HSE06 run on zinc tellurite (R-3, rhombohedral) finished: computed smallest valence-to-conduction band separation at the same k-point = 4.29 eV
HSE06 run on YAH (yttrium monoaluminate) finished: computed smallest valence-to-conduction band separation at the same k-point = 5.70 eV